[PBEsol] AuAg2SiSe4 (I-42m, tetragonal) (remark: without LO-TO splitting): top optical phonon = 380 cm⁻¹
[PBEsol+SOC] TaRh (Pmma) (remark: without LO-TO splitting): top optical phonon = 211 cm⁻¹
[MACE-MPA-0 (machine-learned potential)] Pd13Si2 (P-1, triclinic) (remark: without LO-TO splitting): top optical phonon = 332 cm⁻¹
[MACE-MPA-0+D3(BJ) (machine-learned potential)] InAl2NP2 (I-4m2, tetragonal) (remark: without LO-TO splitting): top optical phonon = 487 cm⁻¹
[MACE-MPA-0 (machine-learned potential)] Zr8N2O (C2/m, monoclinic) (remark: without LO-TO splitting): top optical phonon = 467 cm⁻¹
[EAM (force field)] CoAgCu4 (P4mm, tetragonal) (remark: without LO-TO splitting): top optical phonon = 266 cm⁻¹
[PET-OMat-S (machine-learned potential)] MoPt5 (P-62m) (remark: without LO-TO splitting): top optical phonon = 178 cm⁻¹
[PBEsol] Nb4VGa3 (I4/mcm, tetragonal) (remark: without LO-TO splitting): top optical phonon = 322 cm⁻¹
[PET-OMat-S (machine-learned potential)] Ni2AgSn4 (R-3m, rhombohedral) (remark: without LO-TO splitting): top optical phonon = 184 cm⁻¹
[PBEsol] BaNiGe2 (R-3m, rhombohedral) (remark: without LO-TO splitting): top optical phonon = 218 cm⁻¹
[r2SCAN] PtAgBi6 (R-3, rhombohedral) (remark: without LO-TO splitting): top optical phonon = 129 cm⁻¹
[MACE-MPA-0 (machine-learned potential)] VCo4Ga3 (I4/mmm) (remark: without LO-TO splitting): top optical phonon = 249 cm⁻¹
[PBEsol] Zr6PtPd (I4/mmm, tetragonal) (remark: without LO-TO splitting): top optical phonon = 218 cm⁻¹
[PBEsol] Ti3AsSe3 (P63/m) (remark: without LO-TO splitting): top optical phonon = 324 cm⁻¹
[PBEsol] ZrPd5Ag2 (I4/mmm, tetragonal) (remark: without LO-TO splitting): top optical phonon = 211 cm⁻¹
[PBEsol] BaSiF6 (Fm-3m) (remark: without LO-TO splitting): top optical phonon = 688 cm⁻¹
[PBEsol] Nb4W3 (R-3m, rhombohedral) (remark: without LO-TO splitting): top optical phonon = 247 cm⁻¹
[PET-MAD-S 1.6 (machine-learned potential)] MgTl2SiSe4 (I-42m, tetragonal) (remark: without LO-TO splitting): top optical phonon = 406 cm⁻¹
[PBEsol] RhCo (I4_1/amd, tetragonal) (remark: without LO-TO splitting): top optical phonon = 247 cm⁻¹
[SevenNet-0 (machine-learned potential)] InBiTe2 (R3m, rhombohedral) (remark: without LO-TO splitting): top optical phonon = 111 cm⁻¹
[rVV10] Hf2PSe2 (R-3m, rhombohedral) (remark: without LO-TO splitting): top optical phonon = 354 cm⁻¹
[SevenNet-l3i5 (machine-learned potential)] Zr8N3O2 (C2/m, monoclinic) (remark: without LO-TO splitting): top optical phonon = 555 cm⁻¹
[PBEsol] MnPtCuAl (F-43m) (remark: without LO-TO splitting): top optical phonon = 280 cm⁻¹
[MACE-MPA-0 (machine-learned potential)] Fe3Co4 (I4/mmm, tetragonal) (remark: without LO-TO splitting): top optical phonon = 258 cm⁻¹